First-principles data

Calculations on AgTaPt2 (Pmm2) with r2SCAN-L yield a calculated bandgap energy of 0.00 eV.
With r2SCAN0, we obtain for Mg4SSe2Te (P-4m2) (-1.6% uniaxial strain along [110]) a calculated bandgap energy of 3.73 eV.
With BEEF-vdW, we obtain for tetragonal Al1 B4 N5 (I4̄) a calculated bandgap energy of 4.27 eV.
With rMGGAC, we obtain for rhombohedral Au1 In1 S2 (R3̄m) a calculated bandgap energy of 1.91 eV.